Task: estimate the HSE06 result for 6H hexagonal perovskite Ba$_3$O$_9$SrTa$_2$.
Answer: calculated band gap 5.8 eV

Q: What does HSE06+D3 give for SnF4 [C2/c] (at 3 GPa)?
A: The calculated band gap is 5.5 eV.